First-principles data

Compound; Space group; System; Theory; Remark; Result
GaIn2ScN4; R3m; Si dopant on an In site (Si_In) (site 2 of 2), 1 in 8; r2SCAN+rVV10; -; "calculated maximum gap around the Fermi energy 0.863 eV; calculated E_gap (HOMO-LUMO) 0.000 eV"
AlGa2ScN4; Pm; -; rSCAN; -; CBM effective mass 0.29 m0
Y2LuScO6; P-6m2; neutral Y interstitial, 30-atom cell; DD-RSH-CAM; doubtful: the moment doesn't fit the electron count, so bands are partly filled on this k-mesh; "calculated maximum gap around the Fermi energy 3.655 eV; calculated E_gap (HOMO-LUMO) 0.000 eV; net μ_spin per cell 0.500 μB; highest spin moment of any atom 0.101 μB"
PtIrBa2Ge; P4/nmm; Ga dopant on a Ge site (Ga_Ge), 25% Ga; HISS; -; DOS within ~0.4 eV of E_F 0.289 states/eV per atom
Ga2In2PSb3; Amm2; -; MS2; -; calculated VBM–CBM gap 0.00 eV
Ni3Rh2; R-3m; -; SevenNet-l3i5 (machine-learned potential); -; lowest optical phonon frequency at Γ (imaginary shown as negative) 65.24 1/cm
SnCu2Tl2Se4; Fmm2; neutral Se vacancy defect (Vac_Se) (site 1 of 2), 36-atom cell; HSE06; -; "calculated maximum gap around the Fermi energy 0.948 eV; calculated E_gap (HOMO-LUMO) 0.948 eV"
Ga5PdRh4 (101) surface; P4/mmm; 11.6 Å film; PET-OMat-S (machine-learned potential); -; surface energy γ 1.66 J/m2